First-principles data

- a-SiO2 with an OH site density of 4.1 sites/nm², reaction O-H* + Mo(PhEt)2 → O-Mo(PhEt)(PhEt·H)* (Mo(PhEt)2 = bis(ethylbenzene)molybdenum) at a full inhibitor layer of (dimethylamino)trimethylsilane (bound by SiMe3(NMe2) + H* → SiC3H9* + C2H7N; 2.8 per nm²), less one molecule per cell,, 1.45 nm² supercell: HSE06-D3(BJ)//r²SCAN+rVV10 (remark: not checked against measurements; one patch of a glass that a learned potential made; the slab has a lower form) reaction energy (from the separated reactants to the adsorbed products) 0.15 eV
- H-decorated O vacancy near the interface of amorphous HfO2 on amorphous InGaZn4O7, 6.7 Å from interface 1 on the amorphous InGaZn4O7 side: HSE06 (remark: one site in one model; not checked against measurements) binding energy (positive if bound) relative to a free H atom (charge +1 before and after) 3.54 eV
- gas-phase reaction Nb(CH3O)5 → Nb(CH3O)4 + CH3O: a collision-limit estimate on CCSD(T)//PBE0-D3(BJ) with Lindemann falloff (remark: not checked against measurements) log10 of an upper bound on the rate constant in s⁻¹ (300 °C, in 100 Pa of N2) -15.9
- ordered Ga0.125Al0.875N (space group No. 8), yttrium at the gallium position, alloy with an ordered atomic arrangement: HSE06 (remark: this charge state isn't settled) distance from the Y atom to its nearest neighbour, N (charge 0) 2.14 Å, displacement of the Y atom from the lattice site (charge 0) 0.06 Å
- the reaction Ru(EtCp)(dmpd)* + H* → Ru(EtCp)* + Hdmpd* on Ru(0001) precovered with 10.1 H per nm², 1.59 nm² cell, Hdmpd: 2,4-dimethyl-1,3-pentadiene, dmpd: 2,4-dimethylpentadienyl: r²SCAN+rVV10//rev-vdW-DF2 (remark: the same calculation in rev-vdW-DF2 missed its lab check on clean surfaces' barriers; the barrier may be too high, as the path starts above the reactants' lowest state; the search may have missed a lower arrangement of the layer; the path may rise further; only an estimate, as no saddle converged) activation barrier from the separately adsorbed reactants 1.40 eV
- monoclinic ZrO2, lithium at the zirconium position, ground-state configuration in each charge state: HSE06 (remark: a doubtful state; the supercell may bias an open shell's anisotropy; not checked against measurements) change in formation energy at a hydrostatic volume change of -1.5% (charge 0) 55 meV, change in formation energy at a hydrostatic volume change of +1.5% (charge 0) -42 meV, change in formation energy at -2% biaxial strain in the (001) plane (charge 0) 24 meV, change in formation energy at +2% biaxial strain in the (001) plane (charge 0) -135 meV, change in formation energy at -1% strain under uniaxial stress along [100] (charge 0) 67 meV, change in formation energy at +1% strain under uniaxial stress along [100] (charge 0) -65 meV
- the reaction CH3CN* + O* → CH2CN* + OH* on Cu(111): optB88-vdW//rev-vdW-DF2 (remark: the same calculation in rev-vdW-DF2 missed its lab check; a lower minimum lies just before the saddle) activation barrier from the separately adsorbed reactants 0.27 eV
- Pca2₁ ZrO2 with 6.25% Tb on cation sites, compensated by vacancies on 1.56% of O sites, zero stress, single Zr30Tb2O63 SQS, single domain, axis 1 ∥ long axis, axis 3 ∥ P (fluorite reference): LDA (remark: not checked against measurements) elastic constant C44 73 GPa, elastic constant C55 78 GPa, elastic constant C66 113 GPa
- bare Co(0001) slab, HfCl4 adsorbed on a full inhibitor layer of bis(dimethylamino)dimethylsilane (bound by SiMe2(NMe2)2 → SiC6H17N2* + ½ H2; 0.7 per nm²), at a gas pressure of 10 Pa, in a 1.47 nm² simulation cell: transition-state theory on rev-vdW-DF2//r²SCAN+rVV10 (remark: not checked against measurements; with estimated vibrations) log10 of the equilibrium fractional coverage by the intact molecule, ignoring reactions (250 °C) 0.0
- reaction Ti(N(CH3)2)(Cp)* → Ti(Cp)* + N(CH3)2* on Si-terminated C49-TiSi2(021) (axes a < c < b): harmonic transition-state theory on RPBE//rev-vdW-DF2 (remark: no saddle was found on the path) log10 of the forward rate constant in s⁻¹ (200 °C) 13.0, log10 of the forward rate constant in s⁻¹ (300 °C) 13.1, log10 of the forward rate constant in s⁻¹ (400 °C) 13.1, log10 of the backward rate constant in s⁻¹ (300 °C, per site at unit coverages) 4.3
- gas-phase ion-pair formation e⁻ + Ni(CO)3(SMe2) → Ni(CO)3⁻ + Me2S⁺ + e⁻: B2GP-PLYP-D3(BJ)//ωB97X-D3(BJ) (remark: not checked against measurements; spin-contaminated) thermochemical threshold energy at 0 K 8.96 eV
- gas-phase dissociation MgEt(OH) → MgEt + OH: PBE0-D3(BJ)//ωB97X-D3(BJ) (remark: not checked against measurements) bond dissociation energy at 0 K 4.44 eV
- Si(100)-(2×1), with one Cl on each dimer atom, etch step (*O)(*Si)(*SiCl)SiCl + HCl(g) → (*Si)(*SiCl)SiCl2···*OH (HCl adding across the Si-O back bond; O inserted in one of its back bonds), 1.18 nm² cell: r²SCAN+rVV10 (remark: this method missed its lab check on barriers) activation barrier (from the adsorbed state) 1.26 eV, transition-state energy (relative to the separated reactants) 1.12 eV, reverse barrier 0.04 eV, overall barrier (largest rise from any state to a later one) 1.26 eV
- low-density amorphous InGaZnO4 (5.53 g/cm³), Zn atom (bonded to 4 O; 3.21 Å from the defect) at an O vacancy holding two H (charge +2; as one H on metal and a hydroxyl; the missing O was bonded to 1 In, 1 Ga and 1 Zn; nearest metals Zn at 1.9 Å, In at 2.1 Å, Ga at 2.7 Å, Zn at 3.4 Å and Zn at 3.4 Å): LAK on r²SCAN geometries (remark: such values missed their lab check; a learned potential made the glass) quadrupole coupling C_Q of ⁶⁷Zn 7.2 MHz
- silicon solute at the Σ11[1-10](113) symmetrical tilt grain boundary in face-centered cubic aluminum, one segregated atom for every 0.93 nm² of boundary: r²SCAN (remark: not checked against measurements) free-surface segregation energy from a substitutional site in bulk Al (negative if bound) (solute at its most stable site on either fracture surface) -0.41 eV
- gas-phase dissociative electron attachment e⁻ + SiEtCl2 → SiEtCl⁻ + Cl: r²SCAN-D4//ωB97X-D3(BJ) (remark: not checked against measurements) thermochemical threshold energy at 0 K 2.62 eV